{"compound": "ZnPd2Ag2Sr2Ge3", "space_group": "P2, no. 3", "system": "superlattice, 2/2 stacking", "method": "r2SCAN", "mean distance from Pd to its 4 nearest neighbours [Å]": 2.522, "mean distance from Ag to its 4 nearest neighbours [Å]": 2.662}